Ru(0001) (clean surface), reaction Hf(NMe2)4 → Hf(NMe2)3* + NMe2* (Hf(NMe2)4 = tetrakis(dimethylamido)hafnium) at a full inhibitor layer of hexamethyldisilazane (bound by SiMe3(NHSiMe3) → Si2C6H18N* + ½ H2; 1.9 per nm²), 1.57 nm² cell / r²SCAN+rVV10 (remark: an unconfirmed saddle; the inhibitors move aside, over an unknown barrier) / length of the reacting Hf–N bond in the transition-state structure 3.49 Å / length of the reacting N–Ru bond in the transition-state structure 2.06 Å
amorphous Si₃N₄ with 4.3 NH₂ and 4.3 NH per 100 Å² of surface, reaction N-H* + HfCl4 → N-HfCl3* + HCl at a full inhibitor layer of dichlorodimethylsilane (bound by SiMe2Cl2 + H* → SiC2H6Cl* + HCl; 2.6 per nm²), 1.16 nm² cell / r²SCAN+rVV10 (remark: one patch of a glass that a learned potential made; the slab has a lower form) / length of the reacting Hf–N bond in the transition-state structure 2.16 Å / length of the reacting N–H bond in the transition-state structure 1.43 Å / length of the reacting Hf–Cl bond in the transition-state structure 3.41 Å / length of the reacting H–Cl bond in the transition-state structure 1.50 Å
Pt(111) (clean surface), reaction Hf(NMe2)4 → Hf(NMe2)3* + NMe2* (Hf(NMe2)4 = tetrakis(dimethylamido)hafnium) at a full inhibitor layer of aniline (bound by aniline → aniline*; 1.8 per nm²), 1.67 nm² cell / r²SCAN+rVV10 (remark: an unconfirmed saddle; the inhibitors move aside, over an unknown barrier) / length of the reacting Hf–N bond in the transition-state structure 3.15 Å / length of the reacting N–Pt bond in the transition-state structure 2.16 Å
Cu(111) (clean surface), reaction Hf(NMe2)4 → Hf(NMe2)3* + NMe2* (Hf(NMe2)4 = tetrakis(dimethylamido)hafnium) at a full inhibitor layer of iodoethane (bound by EtI → C2H5* + I*; 2.7 per nm²), 1.48 nm² cell / r²SCAN+rVV10 (remark: an unconfirmed saddle; the inhibitors move aside, over an unknown barrier) / length of the reacting Hf–N bond in the transition-state structure 2.97 Å / length of the reacting N–Cu bond in the transition-state structure 2.04 Å
W(110) (clean surface), reaction Hf(NMe2)4 → Hf(NMe2)3* + NMe2* (Hf(NMe2)4 = tetrakis(dimethylamido)hafnium) at a full inhibitor layer of butyl(dimethylamino)dimethylsilane (bound by SiMe2(nBu)(NMe2) → SiC8H20N* + ½ H2; 2.0 per nm²), 1.48 nm² cell / r²SCAN+rVV10 / length of the reacting Hf–N bond in the transition-state structure 3.21 Å / length of the reacting N–W bond in the transition-state structure 2.15 Å